Calculated properties

crystal	symmetry	system	method	remark	result
CuAsSe2	Pnma	neutral Cu-on-As antisite, 32-atom cell, from the pure elements	HSE06+D3(BJ)	doubtful: it includes the strain energy of another functional's geometry	formation energy 0.96 eV
TaPd6Bi	P4/mmm	neutral antisite Pd on the Bi sublattice (Pd_Bi), pure-element reservoirs, 32-atom supercell	vdW-DF3-opt1	doubtful: it includes the strain energy of another functional's geometry	formation energy -0.25 eV
ScAuGa	P-6m2	neutral antisite Au on the Sc sublattice (Au_Sc) (site 2 of 2), 36-atom host supercell	r2SCAN meta-GGA	-	mean outward shift of the defect site's first shell of neighbours -0.011 Å; largest shift of a host atom 0.042 Å
CsRb4F5	C2/m	-	optPBE-vdW	-	calculated band gap 5.52 eV
RhCu2Al3	P-3m1	neutral N interstitial (N_i), pure-element reservoirs, 36-atom supercell	HSE06 hybrid DFT	doubtful: it includes the strain energy of another functional's geometry	formation energy 1.28 eV
Pt4S2Se5Te	P3m1	neutral S monovacancy (V_S) (site 1 of 2), 36-atom host supercell	rVV10	-	density of states within about 0.4 eV of the Fermi level 0.322 states/eV per atom
C54 titanium digermanide (010) surface	Fddd	6.4 Å thick	SevenNet-0 (machine-learned potential)	-	surface energy 0.82 J/m²
MgCdCoAs2O8	P1	-	HSEsol	-	net magnetic moment 0.23 μB per atom
Ru2AlSi	P4/mmm	-	PET-OMAD-S (machine-learned potential)	-	volume 12.6 Å³ per atom
Cd2Zn4STeSe4	Cm	-	HSE06 hybrid DFT	-	mean distance from Te to its 4 nearest neighbours 2.615 Å; mean distance from Se to its 4 nearest neighbours 2.544 Å
CrRh2	P63/mmc	-	PET-OMat-S (machine-learned potential)	-	lowest optical phonon at the zone centre (negative if imaginary) 62.89 cm⁻¹
SrMg2O3 (010) surface	Immm	8.3 Å thick	HSE06 hybrid DFT	-	electron affinity 1.37 eV
SrScPt2In	I-4m2	neutral C interstitial (C_i), 25-atom host supercell	optB88-vdW	-	density of states within about 0.4 eV of the Fermi level 0.571 states/eV per atom
LiZnPO4 (lithium zinc phosphate)	I-4	(100) face, 7.1 Å thick	vdW-DF3-opt1	doubtful: it includes the strain energy of another functional's geometry	surface energy 0.78 J/m²
AgBSe2	I-42d	-	HSE06 hybrid DFT	-	calculated band gap 2.64 eV
NaPSe3	P-1	-	HSE06 hybrid DFT	-	calculated smallest direct gap 2.440 eV